{"compound": "Mo", "space_group": "Im-3m", "system": "Cu-B pair (Cu on Mo's site and interstitial B), 108-site supercell, 2.05 Å apart, sharing 2 host neighbours, B beside 4 Mo", "method": "PBEsol on rescaled r2SCAN geometries", "remark": "not checked against measurements; the interaction reaches far, so further shells and periodic images may matter", "binding energy (positive if they attract) [eV]": -0.029}